InAsS₄ (space group I-4, no. 82); r2SCAN; electronic permittivity by r2SCAN: 5.30
ZnAlON (space group Pmc2₁, no. 26); r2SCAN; electronic permittivity by r2SCAN: 4.16